Calculated properties

Crystal	Space group	Functional	Result	experiment
trigonal Cs8Hf4AsF21	P321	r²SCAN, of the electrons alone	refractive index 1.633; birefringence 0.224	-
orthorhombic RaHfSeS2	Ima2	r2SCAN	electronic permittivity 8.39	-
beta-manganese sulfide	-	r²SCAN+rVV10	net magnetic moment 0.0 μB per atom	-
BiSiF6	C2/m	the learned potential PET-MAD, at its own relaxed structure and not DFT's	volume, as a learned potential alone relaxes it 13.79 Å³ per atom; formation energy, as a learned potential alone relaxes it -2.906 eV per atom; energy above rivals, as a learned potential alone relaxes it 76 meV per atom	-
Ti2O3	P-4m2	r²SCAN+rVV10	plasmonic quality −ε1/ε2 at 633 nm 0.26; reflectance at 633 nm 51 %; contrast of the reflectance between polarisations at 633 nm 13 points; transmittance of daylight through a film 10 nm thick 49 %	-
cubic KSbTe2	Fd-3m	r2SCAN	electronic permittivity 11.93	-
tetragonal PdAgH	P4/mmm	r2SCAN	density 10.30 g/cm³; energy above competing phases 13 meV/atom; cohesive energy 3.18 eV/atom; states at Fermi level 0.15 per eV per atom	-
Sc3In	Fm-3m	PBE	net magnetic moment 0.4 μB per atom	Sc3In (hexagonal, P63/mmc): saturation moment per atom 0.045 μB